Simulation summary

compound	system	theory	remark	result
bond scission of adsorbed NHN that gives N$_{2}$* and H* on rhodium (111)	-	RPBE//rev-vdW-DF2	the saddle is mainly another motion than the bond's breaking	forward activation barrier from the adsorbed reactant 0.50 eV
the reaction Ru(EtCp)2* → Ru(EtCp)* + (EtCp)* on Ru(10-15) precovered with 1.2 (EtCp) per nm²	1.69 nm² cell	optB88-vdW//rev-vdW-DF2	the same calculation in rev-vdW-DF2 missed its lab check on clean surfaces' barriers; an adsorbed state may be short-lived	forward activation barrier from the adsorbed reactant 0.05 eV
bond scission of adsorbed CHCHCHCHCHCC that gives CCHCHCHCHCC* and H* on molybdenum (110)	-	rev-vdW-DF2	this method missed its lab check	forward activation barrier from the adsorbed reactant 0.53 eV
bond scission of adsorbed CH$_{3}$CH$_{2}$I that gives CH$_{2}$CH$_{2}$I* and H* on iridium (111)	-	rev-vdW-DF2	this method missed its lab check; further bonds break past the saddle	forward activation barrier from the adsorbed reactant 0.22 eV; transition-state level on the energy profile, with the gas-phase reactant as zero -0.96 eV